First-principles data

| crystal | symmetry | system | functional | remark | result |
|---|---|---|---|---|---|
| LuCuO3 | Pnma | single Cu ↔ Lu site swap, charge: 0 | DFT-r2SCAN | ends as another defect, in which an exchanged atom lies far from the site that it was given | energy to exchange two nearby atoms 2.79 eV |
| K2AgSb3O9 | Pn-3 | Sb monovacancy | r2SCAN with HSE06 band edges | - | transition level above valence band (+1/-1) 0.74 eV; transition level below conduction band (+1/-1) 2.17 eV |
| Lu2ZrO5 | Cmcm | native Zr interstitial, growth conditions most conducive to defect formation | r2SCAN with HSE06 band edges | further charges may be stable | formation energy with Fermi level at valence band top (charge -2) 13.83 eV; formation energy with Fermi level at valence band top (charge -3) 19.98 eV; formation energy with Fermi level at valence band top (charge -4) 25.73 eV |
| Zr3ZnO (010) | Cmcm | top layer half a layer of O, then Zr | DFT-r2SCAN | - | tensile surface stress averaged over directions 1.4 N/m |
| cubic titanium diphosphate (100) | Pa-3 | top layer O, then P | DFT-r2SCAN | - | outer atoms move out from slab middle (O) -0.20 Å |
| PdxIr1−xSi (x = 0.25) | Pnma | statistically disordered mixed crystal | DFT-r2SCAN | - | volume 14.3 Å³ per atom |
| Cu6TaNbSe8 | F-43m | Mg dopant on a Cu site | r2SCAN with HSE06 band edges | further charges may be stable | emission width at 300 K (hole capture at charge 0) 0.19 eV |
| Si2ON2 | Cmc21 | C on Si's site | DD-RSH-CAM | further charges may be stable | transition level above valence band (0/-2) 6.30 eV; transition level below conduction band (0/-2) 1.83 eV |